Computed values

ordered Hg0.75Zn0.25S (R3m); Stillinger-Weber (force field); compression modulus: 79 GPa
Ge6SiO8 (F-43m); DFT (PBEsol); enthalpy of formation: -1.51 eV per atom
C15 NbCo2 (Fd-3m); DFT (PBEsol) (remark: without LO-TO splitting); highest Γ-point phonon frequency: 367 cm⁻¹
Ge5Si3 (R3m), +1.2% uniaxial strain along [11-20]; DFT (PBEsol); strain-induced change in total energy: 1.330 meV/atom; uniaxial stress σ (positive in tension): 1.631 GPa
CaZn2O3 (P31m); r2SCAN meta-GGA; calculated Eg: 1.97 eV
Cu3Au-type TiIr3, (001) biaxial strain, ε = +2%; DFT-LDA; DOS near EF (about ±0.2 eV): 0.652 states/eV per atom; mean carrier speed at the Fermi energy: 5.100 10⁵ m/s; strain-induced change in total energy: 16.18 meV/atom; direction-averaged in-plane stress σip (positive for tension): 9.379 GPa
ordered In0.2Al0.8P (Imm2), +4.5% [100]/[001] shear strain; r2SCAN meta-GGA; strain-induced change in total energy: 8.368 meV/atom; shearing stress: 2.775 GPa
Li-Ta-Ir-Al compound LiTaIrAl (F-43m); DFT (PBEsol); enthalpy of formation: -0.67 eV per atom
barium aluminum sulfide (I422); MACE-MPA-0+D3(BJ) (machine-learned potential); lowest zone-centre optic mode frequency (negative when imaginary): 34.77 cm⁻¹
BaMgS2 (Cmcm); HSE06 hybrid DFT; lowest zone-centre optic mode frequency (negative when imaginary): -43.04 cm⁻¹
SrInGeH (P3m1); HISS; cell volume per atom: 21.8 Å^3/atom
CsClF6 (R-3m), +2% uniaxial strain parallel to [11-20]; r2SCAN+rVV10; cell volume per atom: 17.1 Å^3/atom
ordered K0.5Cs0.5LiS (P4mm); DFT (PBEsol); direction-averaged hole mass mh (harmonic mean): 1.048 m0; G_VRH: 13.51 GPa; isotropic Young's modulus in the Voigt–Reuss–Hill (VRH) scheme: 33.64 GPa; single-crystal elastic constant C11: 52.74 GPa; single-crystal elastic constant C12: 8.76 GPa
SrMg2N2 (P-3m1); HSE06+BSE; refractive index at λ = 589 nm from the Bethe–Salpeter equation: 2.723
NaCdI3 (sodium cadmium iodide) (C2/m); HSE06+D3(BJ); cell volume per atom: 34.1 Å^3/atom
Cr-Mn-Al compound CrMnAl (I4mm); DFT (PBEsol) (remark: without LO-TO splitting); highest Γ-point phonon frequency: 427 cm⁻¹